Relaxed structures from a DFT study of Ge on La's site next to N on O's site in La2O3 (P-3m1); on the O site with 4 La at a mean 2.39 Å

They can include metastable forms, forms that only their symmetry keeps from distorting, and reference structures, such as a clean host or a free molecule. Many lattices were held, and may come from another functional. Learned potentials proposed many of the starting structures, and made any amorphous part.

A supercell with the defect (1 Ge, 47 La, 1 N and 71 O atoms, charge +3, net moment 1 μB), relaxed in HSE06:
120
Lattice="0 13.6321 0 11.8057 -6.816 0 0 -6.816 -12.254" pbc="T T T"
O 4.004 -6.787 -12.248
O 6.01 -3.451 -12.244
La 5.883 -1.155 -10.788
La 3.851 2.249 -10.756
La 1.997 5.691 -10.78
La 11.798 -11.423 -10.674
La 9.827 -7.97 -10.654
La 5.917 -7.945 -10.728
La 4.008 -4.571 -10.74
La 7.921 -4.46 -10.666
La 11.791 -4.491 -10.672
La 1.983 -1.142 -10.686
La 9.844 -1.07 -10.723
La 7.862 2.258 -10.726
O 5.843 1.138 -10.194
O 3.966 4.521 -10.171
O 2.01 -5.673 -10.127
O 6.013 -5.673 -10.063
O 0 -2.3 -10.085
O 3.925 -2.302 -10.118
O 7.88 -2.203 -10.083
O 0.008 4.605 -10.098
O 7.863 -9.086 -10.045
O 9.839 -5.709 -10
O 1.909 1.122 -10.034
O 9.818 1.134 -10.017
O 5.841 -1.148 -8.404
O 2.05 5.662 -8.385
O 11.792 -11.384 -8.276
O 5.899 -7.934 -8.29
O 4.034 -4.542 -8.296
O 1.961 -1.156 -8.264
O 3.851 2.302 -8.32
O 7.852 2.276 -8.312
O 9.851 -7.995 -8.198
O 11.769 -4.476 -8.177
O 7.965 -4.445 -8.161
O 9.854 -1.127 -8.225
La 3.94 -2.284 -7.66
La 5.858 1.131 -7.693
La 3.973 4.541 -7.688
La 2.018 7.956 -7.67
La 9.852 -5.759 -7.638
La 5.984 -5.657 -7.635
La 0.03 -2.343 -7.631
La 7.794 -2.11 -7.621
La 1.951 1.119 -7.635
La 9.79 1.133 -7.579
La 7.832 4.504 -7.632
La 0.088 4.67 -7.641
O 7.518 0.076 -6.313
O 0.418 6.894 -6.201
O 7.838 -6.744 -6.101
O 1.955 -3.454 -6.116
O 3.951 -0.013 -6.122
O 0.04 0.056 -6.051
O 9.82 3.261 -6.057
O 5.909 3.406 -6.133
O 5.958 -3.328 -6.047
O 1.909 3.471 -5.976
O 3.892 6.779 -6.042
O 9.932 -3.153 -5.838
N 10.651 -2.318 -5.068
La 5.84 -1.059 -4.65
La 0.096 2.134 -4.66
La 7.819 2.242 -4.665
La 2.055 5.754 -4.716
La 0.029 8.989 -4.678
La 9.84 -7.987 -4.602
La 7.817 -4.553 -4.609
La 3.935 -4.527 -4.576
La 1.966 -1.181 -4.59
La 3.929 2.307 -4.592
La 5.908 5.689 -4.593
O 9.717 0.627 -4.299
O 8.029 -1.994 -4.054
Ge 9.553 -1.106 -4.079
O 9.835 -5.668 -4.037
O 7.863 4.522 -3.975
O 0.003 11.296 -3.991
O 3.925 -2.269 -3.926
O 1.997 1.091 -3.929
O 5.871 1.184 -3.922
O 3.962 4.568 -3.939
O 2.006 7.979 -3.905
O 5.916 7.971 -3.938
O 10.015 -1.248 -2.371
O 7.87 -4.477 -2.268
O 7.965 2.217 -2.252
O 11.696 2.184 -2.287
O 0.024 2.403 -2.308
O 1.791 5.581 -2.321
O 5.93 -1.132 -2.194
O 9.854 5.669 -2.196
O 1.945 -1.157 -2.114
O 3.929 2.293 -2.144
O 5.908 5.688 -2.127
O 3.943 9.088 -2.115
La 9.85 -5.663 -1.567
La 7.871 4.511 -1.554
La 11.799 4.463 -1.567
La 3.868 4.576 -1.552
La 3.971 -2.259 -1.524
La 1.958 1.151 -1.514
La 5.913 1.159 -1.531
La 1.933 7.916 -1.536
La 5.935 7.975 -1.514
La 7.835 -2.278 -1.416
La 9.842 1.106 -1.389
La 0.045 4.491 -1.21
O 6.035 -3.343 -0.089
O 8.035 -0.111 -0.079
O 1.922 3.441 -0.054
O 11.75 -6.674 -0.017
O 9.818 -3.381 -0.027
O 11.714 -0.047 -0.028
O 9.854 3.266 -0.001
O 3.757 6.752 -0.043
O 7.945 6.903 -0.047
O 1.852 10.118 -0.001
